Calculated properties

compound & space group & method & remark & energy of mixing from Sr3Al2Ge4 and La3Al2Ge4 in the C2/m structure [meV/atom] \\
\hline
monoclinic Sr$_2$LaAl$_2$Ge$_4$ & C2/m, #12 & LDA & doubtful: it includes the strain energy of another functional's geometry & 28.96 \\